DFT results

Crystal & System & Method & Remark & Ir 4f7/2 core-level binding energy (CLBE, Fermi-level reference, aligned to one measured peak) [eV] & Ir 4f7/2 binding energy shift relative to the substrate peak [eV] \\
\hline
bare Ir(111) slab & surface Ir atom (bonded to 9 Ir, and to Si of the adsorbate; 0.1 Å above the adsorbate-free surface's top heavy atom; one of 2 alike) beside intact adsorbed SiCl2, 0.98 nm⁻² coverage & RPBE ΔSCF on r²SCAN+rVV10 geometries & its lab check passed, but had no case like this; at best metastable, as a reacted form is lower & 60.44 & -0.37 \\